cubic CoMnCrSi [F4̄3m, cubic] by DFT (r2SCAN) (remark: doubtful) => compression modulus 186 GPa
InGa3Al2P6 [C2] by MACE-MPA-0 (machine-learned potential) => Hill shear modulus 41.32 GPa, modulus of elasticity (Hill average) 106.4 GPa, Poisson's ratio ν_H in the Hill approximation 0.288, estimated Vickers hardness (empirical correlation) 6.239 GPa, longitudinal sound velocity v_l (polycrystalline) 6.220 km/s, isotropic aggregate V_S 3.397 km/s
Zr6FeSn2 [P-62m], neutral Zr interstitial, 27-atom cell, from the pure elements by PET-MAD-S 1.6 (machine-learned potential) => E_f 3.64 eV
tetragonal VTa₂Si₂ [P4/mbm, tetragonal] by N12 => formation energy -0.72 eV per atom